Within r2SCAN+rVV10, the cubic rubidium chloride (100)/orthorhombic germanium difluoride (011) interface is found to have a work of separation of 0.312 J/m², a shortest distance across of 2.69 Å and an interface dipole of -0.772 eV. Fm-3m Au(111) on Pnma GeSe(100) was studied in r2SCAN+rVV10 (remark: this method failed a lab check: work of separation), where its work of separation equals 0.958 J/m².